wurtzite silicon carbide was studied in RPBE, where its lowest zone-center optical phonon frequency (negative if imaginary) equals 254.8 cm⁻¹. Within PET-OMat-S (machine-learned potential), Na2PdO6 (R-3) is found to have a lowest zone-center optical phonon frequency (negative if imaginary) of 90.12 cm⁻¹. ordered Hg0.25Cd0.75S0.75Se0.25 (P3m1) was studied in r2SCAN meta-GGA, where its lowest zone-center optical phonon frequency (negative if imaginary) equals 21.36 cm⁻¹. ordered HgS0.25Se0.5Te0.25 (P3m1) (at the lattice parameters of Cd4SSe2Te) was studied in DFT (PBEsol), where its lowest zone-center optical phonon frequency (negative if imaginary) equals 13.56 cm⁻¹.